Q: What does BEEF-vdW give for ZrTi5Co4Si6 [Amm2, no. 38] (remark: doubtful: it includes the strain energy of another functional's geometry)?
A: The energy of mixing from Zr3Co2Si3 and Ti3Co2Si3 in the Cmcm structure is 4.724 meV/atom.